Computed values

NbCu in P4/mmm, No. 123 was studied in HISS, where its DOS near E_F (about ±0.2 eV) equals 0.678 states/eV per atom and its Fermi velocity averaged over the Fermi surface equals 5.587 10⁵ m/s. Within r2SCAN, ZrSnS3Te in P3m1, No. 156 is found to have a DOS near E_F (about ±0.2 eV) of 0.135 states/eV per atom. Ag2CuAl3 in Cmmm, No. 65 was studied in optB88-vdW, where its DOS near E_F (about ±0.2 eV) equals 0.382 states/eV per atom. Ti3Ir2NiZn3 in P-62m (on the lattice of Ti3Ir2NiAl3) was studied in PBEsol (remark: doubtful: the average over energy may be far from the value at the Fermi level itself, and can even change the other way), where its DOS near E_F (about ±0.2 eV) equals 0.731 states/eV per atom. Within HSE06, BaLaCuS4 in I4mm is found to have a DOS near E_F (about ±0.2 eV) of 0.262 states/eV per atom, a shear modulus (VRH average) of 18.14 GPa, a VRH-averaged elastic modulus E of 50.13 GPa, a C11 of 105.0 GPa, a C12 of 58.15 GPa and a C13 of 49.15 GPa. Within LAK, Zr2CO in R-3m, No. 166 is found to have a DOS near E_F (about ±0.2 eV) of 0.278 states/eV per atom and a Fermi velocity averaged over the Fermi surface of 7.037 10⁵ m/s. Ta2Ni in I4/mmm was studied in revTPSS, where its DOS near E_F (about ±0.2 eV) equals 0.970 states/eV per atom and its Fermi velocity averaged over the Fermi surface equals 3.802 10⁵ m/s. V2S3 (vanadium(III) sulfide) in R-3c, No. 167 (at 4 GPa) was studied in GAM, where its DOS near E_F (about ±0.2 eV) equals 0.802 states/eV per atom.